Crystal	Symmetry	Case	Functional	Remark	Result
cubic CdSe	F4̄3m, No. 216	uniaxially strained by -3% along [111]	GGA-PBEsol	-	E_strained − E_unstrained 4.622 meV atom⁻¹; longitudinal stress in uniaxial tension (+) or compression (−) -1.682 GPa
orthorhombic MoNb₅	Cmmm, No. 65	-3.6% [010] uniaxial strain, lateral dimensions fixed	MACE-MPA-0 (machine-learned potential)	-	E_strained − E_unstrained 18.29 meV atom⁻¹; longitudinal stress in uniaxial tension (+) or compression (−) -9.723 GPa
MgMoN2	P63/mmc	+4.5% biaxial strain in the (10-10) plane	GGA-PBEsol	-	E_strained − E_unstrained 62.53 meV atom⁻¹; mean in-plane stress σ_∥ (positive = tensile) 21.39 GPa
tetragonal Mg₂N₂Zn	I4/mmm, No. 139	+2% [100] uniaxial strain, lateral dimensions fixed	PET-OMAD-S (machine-learned potential)	-	E_strained − E_unstrained 3.440 meV atom⁻¹; longitudinal stress in uniaxial tension (+) or compression (−) 4.508 GPa
wurtzite InAs	P63mc	+1.6% uniaxial strain along [0001], other dimensions held	GFN1-xTB (tight binding)	-	E_strained − E_unstrained 2.011 meV atom⁻¹; longitudinal stress in uniaxial tension (+) or compression (−) 1.435 GPa
2H-WS2	P63/mmc	+1.12% shear strain between [11-20] and [0001]	GFN1-xTB (tight binding)	doubtful: it relaxed to a cell whose proportions differ from the given one's by over 8%	E_strained − E_unstrained 0.087 meV atom⁻¹; shear stress component 0.134 GPa
wurtzite GaN	P63mc	+2.4% uniaxial strain along [1-100], other dimensions held	PBEsol+D3	-	E_strained − E_unstrained 6.733 meV atom⁻¹; longitudinal stress in uniaxial tension (+) or compression (−) 7.799 GPa
β-Be₃N₂	-	+2.4% isotropic strain within the (0001) plane	DFT-LDA	-	E_strained − E_unstrained 12.81 meV atom⁻¹; mean in-plane stress σ_∥ (positive = tensile) 13.22 GPa
cubic AuGaMgY	F4̄3m, No. 216	uniaxially strained by -1% along [110]	HSE	-	E_strained − E_unstrained 0.647 meV atom⁻¹; longitudinal stress in uniaxial tension (+) or compression (−) -0.858 GPa
tetragonal CsH₂NaPd	I4mm, No. 107	+1.5% isotropic strain within the (001) plane	MACE-MPA-0 (machine-learned potential)	-	E_strained − E_unstrained 0.934 meV atom⁻¹; mean in-plane stress σ_∥ (positive = tensile) 0.427 GPa
2H-S₂Sn	-	uniaxially strained by +0.8% along [112̄0]	PET-OMAD-S+D3(BJ) (machine-learned potential)	-	E_strained − E_unstrained 0.472 meV atom⁻¹; longitudinal stress in uniaxial tension (+) or compression (−) 0.872 GPa
rhombohedral Al₂GaLu₂N₅	R3̄m, No. 166	uniaxially strained by -1.2% along [11̄00]	PET-OMAD-S (machine-learned potential)	-	E_strained − E_unstrained 1.904 meV atom⁻¹; longitudinal stress in uniaxial tension (+) or compression (−) -5.085 GPa
B2PAs	P-4m2	-0.75% biaxial strain in the (100) plane	r²SCAN	-	E_strained − E_unstrained 1.838 meV atom⁻¹; mean in-plane stress σ_∥ (positive = tensile) -3.145 GPa
tetragonal Br₅In₂K₃	I4/mmm, No. 139	strained +3.38% in shear between [110] and [001]	PET-OMat-S (machine-learned potential)	-	E_strained − E_unstrained 0.592 meV atom⁻¹; shear stress component 0.151 GPa
Ga3AlBP5	R3m	-2.25% uniaxial strain along [11-20]	GGA-PBEsol	-	E_strained − E_unstrained 4.222 meV atom⁻¹; longitudinal stress in uniaxial tension (+) or compression (−) -3.297 GPa
orthorhombic ordered Mg₀.₂₅Cd₀.₇₅Se₀.₂₅Te₀.₇₅	Pmm2, No. 25	uniaxially strained by -2% along [010]	GGA-PBEsol	-	E_strained − E_unstrained 1.656 meV atom⁻¹; longitudinal stress in uniaxial tension (+) or compression (−) -0.824 GPa
cubic AlB₃N₄	P4̄3m, No. 215	uniaxially strained by -1% along [110]	PET-OMAD-S+D3(BJ) (machine-learned potential)	-	E_strained − E_unstrained 1.273 meV atom⁻¹; longitudinal stress in uniaxial tension (+) or compression (−) -6.105 GPa
tetragonal Bi₂O₂Se	I4/mmm, No. 139	strained +3.6% in shear between [100] and [001]	optB88-vdW	-	E_strained − E_unstrained 1.676 meV atom⁻¹; shear stress component 0.782 GPa
rhombohedral BaF₆Si	R3̄m, No. 166	uniaxially strained by +2% along [0001]	PET-MAD-S 1.6 (machine-learned potential)	-	E_strained − E_unstrained 1.808 meV atom⁻¹; longitudinal stress in uniaxial tension (+) or compression (−) 2.175 GPa
WO3	P-421m	-2.25% biaxial strain in the (100) plane, other dimensions held	r2SCAN+rVV10	doubtful: the cells may differ in a second way, such as a distortion that only some of them made, so their differences needn't come from the stated change	E_strained − E_unstrained 7.879 meV atom⁻¹
rhombohedral F₃Li₃MoO₃	R3, No. 146	(0001)-plane biaxial strain: +2%, cell clamped out of plane	PET-MAD-S 1.6+D3(BJ) (machine-learned potential)	-	E_strained − E_unstrained 4.037 meV atom⁻¹; mean in-plane stress σ_∥ (positive = tensile) 3.034 GPa
4H-SZn	-	uniaxially strained by -2% along [112̄0]	Stillinger-Weber (force field)	-	E_strained − E_unstrained 1.930 meV atom⁻¹; longitudinal stress in uniaxial tension (+) or compression (−) -1.773 GPa
rhombohedral ordered Cd₀.₇₅Zn₀.₂₅S₀.₂₅Te₀.₇₅	R3m, No. 160	+1.5% isotropic strain within the (112̄0) plane	Stillinger-Weber (force field)	-	E_strained − E_unstrained 3.695 meV atom⁻¹; mean in-plane stress σ_∥ (positive = tensile) 1.296 GPa
fluorite-type Al₂Pt	Fm3̄m, No. 225	uniaxially strained by +1.2% along [111]	SevenNet-l3i5 (machine-learned potential)	-	E_strained − E_unstrained 0.365 meV atom⁻¹; longitudinal stress in uniaxial tension (+) or compression (−) 0.539 GPa
GaSb	-	-1% isotropic strain within the (001) plane	GGA-PBEsol	-	E_strained − E_unstrained 1.463 meV atom⁻¹; mean in-plane stress σ_∥ (positive = tensile) -0.859 GPa
scheelite-type GeO₄Zr	-	-1.5% isotropic strain within the (001) plane	PET-MAD-S 1.6 (machine-learned potential)	-	E_strained − E_unstrained 7.166 meV atom⁻¹; mean in-plane stress σ_∥ (positive = tensile) -7.446 GPa
orthorhombic Au₂CoCuSn₂	Immm, No. 71	+1.5% [100] uniaxial strain, lateral dimensions fixed	PET-OMat-S (machine-learned potential)	not the ground state	E_strained − E_unstrained 1.448 meV atom⁻¹; longitudinal stress in uniaxial tension (+) or compression (−) 1.668 GPa
monoclinic MoNb₃W₄	Cm, No. 8	+0.75% isotropic strain within the (001) plane	PET-MAD-S 1.6 (machine-learned potential)	-	E_strained − E_unstrained 1.823 meV atom⁻¹; mean in-plane stress σ_∥ (positive = tensile) 2.276 GPa
trigonal ordered Hf₀.₂Zr₀.₈S₀.₆Se₁.₄	P3m1, No. 156	uniaxially strained by +1% along [112̄0]	r2SCAN+rVV10	-	E_strained − E_unstrained 0.903 meV atom⁻¹; longitudinal stress in uniaxial tension (+) or compression (−) 1.163 GPa
trigonal ClCsO₆Ti	P312, No. 149	+1.2% isotropic strain within the (0001) plane	r²SCAN	-	E_strained − E_unstrained 3.397 meV atom⁻¹; mean in-plane stress σ_∥ (positive = tensile) 2.890 GPa
monoclinic AlGaS₂Se	Cm, No. 8	-0.5% isotropic strain within the (100) plane	r²SCAN	-	E_strained − E_unstrained 0.345 meV atom⁻¹; mean in-plane stress σ_∥ (positive = tensile) -0.481 GPa
monoclinic ordered Mg₀.₂₅Cd₀.₂₅Zn₀.₅Te₀.₂₅Se₀.₇₅	Cm, No. 8	strained +1.5% in shear between [010] and [001]	r²SCAN	-	E_strained − E_unstrained 0.416 meV atom⁻¹; shear stress component 0.335 GPa